Simulation summary

With r²SCAN, we obtain for Zn2AgAu2Ca (P-3m1, #164) (remark: without LO-TO splitting) a highest phonon wavenumber at q = 0 (without LO–TO splitting) of 186 cm⁻¹. With PET-OMat-S (machine-learned potential), we obtain for AgPdY2 (P4/mmm, #123) (+1% isotropic strain within the (110) plane) (remark: without LO-TO splitting) a highest phonon wavenumber at q = 0 (without LO–TO splitting) of 152 cm⁻¹. Calculations on Ta2O5 (C2/m) (-1% biaxial strain in the (100) plane) with GGA-PBEsol (remark: without LO-TO splitting) yield a highest phonon wavenumber at q = 0 (without LO–TO splitting) of 998 cm⁻¹. With GGA-PBEsol, we obtain for IrNaCs2Cl6 (Fm-3m, #225) (uniaxially strained by -0.8% along [110]) (remark: without LO-TO splitting) a highest phonon wavenumber at q = 0 (without LO–TO splitting) of 336 cm⁻¹. With HSE12s, we obtain for Ru2NiAl3 (P-3m1) (at 5 GPa) (remark: without LO-TO splitting) a highest phonon wavenumber at q = 0 (without LO–TO splitting) of 380 cm⁻¹. With GGA-PBEsol, we obtain for Tl2BaS2Se2 (Cccm, #66) (remark: without LO-TO splitting) a highest phonon wavenumber at q = 0 (without LO–TO splitting) of 294 cm⁻¹. Calculations on BeHg4Se5 (I-4) with HSE (remark: without LO-TO splitting) yield a highest phonon wavenumber at q = 0 (without LO–TO splitting) of 442 cm⁻¹. With LDA, we obtain for Zn2Co2Ge (P-3m1, #164) (remark: without LO-TO splitting) a highest phonon wavenumber at q = 0 (without LO–TO splitting) of 299 cm⁻¹. With r²SCAN, we obtain for Al4NPAs2 (P-42m) (remark: without LO-TO splitting) a highest phonon wavenumber at q = 0 (without LO–TO splitting) of 504 cm⁻¹. Calculations on Nb2C (P-3m1, #164) (uniaxially strained by -3.6% along [0001]) with r²SCAN (remark: without LO-TO splitting) yield a highest phonon wavenumber at q = 0 (without LO–TO splitting) of 625 cm⁻¹. Calculations on AgCd2Nb (P4/mmm, #123) with GGA-PBEsol (remark: without LO-TO splitting) yield a highest phonon wavenumber at q = 0 (without LO–TO splitting) of 187 cm⁻¹. Calculations on WV4Hf (F-43m, #216) with MACE-MPA-0 (machine-learned potential) (remark: without LO-TO splitting) yield a highest phonon wavenumber at q = 0 (without LO–TO splitting) of 271 cm⁻¹. With HISS, we obtain for Sc2Ti3Ir (R-3m) (remark: without LO-TO splitting) a highest phonon wavenumber at q = 0 (without LO–TO splitting) of 294 cm⁻¹. With r²SCAN, we obtain for Hg5Mg2S7 (R3m, #160) (remark: without LO-TO splitting) a highest phonon wavenumber at q = 0 (without LO–TO splitting) of 376 cm⁻¹. With GGA-PBEsol, we obtain for ScIn3AlN5 (R3m) (+3% uniaxial strain along [1-100], other dimensions held) (remark: without LO-TO splitting) a highest phonon wavenumber at q = 0 (without LO–TO splitting) of 703 cm⁻¹. With r²SCAN, we obtain for Cd4SnSe5 (I-4, #82) (+2% isotropic strain within the (001) plane) (remark: without LO-TO splitting) a highest phonon wavenumber at q = 0 (without LO–TO splitting) of 177 cm⁻¹.